Simulation summary

orthorhombic NiGe in Pnma, +1% uniaxial strain along [001]
functional: HSEsol
calculated band-gap energy: 0.00 eV